With DFT (r2SCAN), we obtain for orthorhombic Sc6Co5Ru in No. 71 a log-log slope of magnetic moment versus volume of 2.16 and a K of 104 GPa.
With r2SCAN+rVV10, we obtain for tetragonal SrRhBi2 in No. 129 a log-log slope of magnetic moment versus volume of 0.76 and a K of 47.9 GPa.
With DFT (r2SCAN), we obtain for cubic TiFeSb in No. 216 a log-log slope of magnetic moment versus volume of 2.63 and a K of 101 GPa.
With DFT (r2SCAN), we obtain for Ba3SrAu in Cm a log-log slope of magnetic moment versus volume of 0.21.
Calculations on tetragonal Gd9Bi5O5 in No. 85 with DFT (r2SCAN) yield a log-log slope of magnetic moment versus volume of 0.01 and a K of 74.9 GPa.
Calculations on trigonal Cr2Al in No. 164 with DFT (r2SCAN) yield a log-log slope of magnetic moment versus volume of 1.57 and a K of 108 GPa.
Calculations on CrPd6Al in Cmmm with DFT (r2SCAN) yield a log-log slope of magnetic moment versus volume of 0.62 and a K of 171 GPa.
Calculations on FeCoSi in P-62m with DFT (r2SCAN) yield a log-log slope of magnetic moment versus volume of 0.61 and a K of 203 GPa.
Calculations on rhombohedral BaNiIr2 in No. 160 with DFT (r2SCAN) yield a log-log slope of magnetic moment versus volume of 1.31 and a K of 92.7 GPa.
Calculations on Ca2Ni4ZnGa3 in P-4m2 with DFT (r2SCAN) yield a log-log slope of magnetic moment versus volume of 2.33 and a K of 94.1 GPa.
Calculations on Ta2VFe5B2 in P4/mbm with DFT (r2SCAN) yield a log-log slope of magnetic moment versus volume of 8.26 and a K of 210 GPa.
Calculations on tetragonal VMoPd in No. 129 with DFT (r2SCAN) yield a log-log slope of magnetic moment versus volume of 16.3 and a K of 216 GPa.
With DFT (r2SCAN), we obtain for tetragonal Mn2FeAl3 in No. 123 a log-log slope of magnetic moment versus volume of 1.10 and a K of 118 GPa.
With r2SCAN+U, we obtain for triclinic CoCr3P6Te2O24 in No. 1 a log-log slope of magnetic moment versus volume of 0.07 and a K of 56.8 GPa.
With DFT (r2SCAN), we obtain for tetragonal FePd2Pt9 in No. 123 a log-log slope of magnetic moment versus volume of 0.86 and a K of 248 GPa.
Calculations on monoclinic InTi5Se2S6 in No. 12 with DFT (r2SCAN) yield a log-log slope of magnetic moment versus volume of 3.60 and a K of 62.7 GPa.